First-principles data

- Ba₂MgSeO₆ [Fm3̄m]: MACE-MPA-0 (machine-learned potential) compression modulus 119 GPa
- GdRu₂GeSi [I4mm]: SevenNet-0 (machine-learned potential) (remark: without LO-TO splitting) maximum zone-center phonon frequency (no LO-TO splitting) 341 cm⁻¹
- TiNbRh₂Cu [Ama2]: r2SCAN+rVV10 D(E) averaged from about 0.4 eV below to about 0.4 eV above EF 0.704 states/eV per atom
- RbHg₄Bi₃ [P4/mmm]: HSE03 calculated band gap 0.0 eV